Computed values

compound  system  theory  remark  stable charge across the gap of Si [e]
Si dangling bond (backed by two Si and one O) with Sb in place of the Si near the interface of HfO2 on Si(001)  depth 0.5 Å in the Si, upper (001) face against HfO2, interface 1  HISS  one site in one model; shallow levels aren't counted  0.00
a Si vacancy near the interface of SiO2 on Si(001) under 1.5% biaxial tension  2.1 Å into the Si from interface 1, at a site bonded to 4 Si  DFT (r2SCAN)  one site in one model; shallow levels aren't counted; the defect moves or rebonds away from this site; includes a wider rearrangement of the stack  0.00
Si dangling bond (backed by two Si and one O) with B in place of the Si near the interface of Al2O3 on Si(001)  depth 0.6 Å in the Si, lower (001) face against Al2O3, interface 2  HISS  one site in one model; shallow levels aren't counted  0.00
Si4O5N2 on Si(001)  Si dangling bond (backed by three Si, a model of the Pb1 centre) with added F near the interface, 1.1 Å into the Si from interface 2  hybrid DFT (HSE06)  one site in one model; shallow levels aren't counted; a lower structure may be missing  0.00
a Si dangling bond (backed by two Si and one O) with added SH near the interface of HfO2/SiO2 on Si(001)  0.6 Å into the Si from interface 1, the upper (001) face of Si against SiO2  hybrid DFT (HSE06)  one site in one model; shallow levels aren't counted; a lower structure may be missing  0.00
near-interface N dangling bond back-bonded to two Si for Si3N4 on Si(001)  in the amorphous Si3N4, 3.4 Å away from interface 1  DFT (r2SCAN)  one site in one model; shallow levels aren't counted  -1
interstitial hydrogen near the Si2N2O/Si(001) heterointerface  depth of 4.3 Å in amorphous Si2N2O from interface 2, 1 N neighbor(s) in charge state +1, 2 Si neighbor(s) in charge state -1  HISS  one site in one model; shallow levels aren't counted  1
near-interface V_O in a Hf0.5Zr0.5O2/SiO2/Si(001) heterostructure  0.1 Å into the amorphous Hf0.5Zr0.5O2 from interface 3, the second interface of SiO2 with Hf0.5Zr0.5O2, at a site bonded to 1 Si + 1 Zr  TASK  one site in one model; shallow levels aren't counted  0.00
interstitial H near the interface of ZrO2/SiO2 on Si(001)  1.0 Å into the Si from interface 1, the upper (001) face of Si against SiO2, bonded to 2 Si at charge +1, bonded to 1 Zr at charge -1  TASK  one site in one model; shallow levels aren't counted; its depth differs with its charge  -1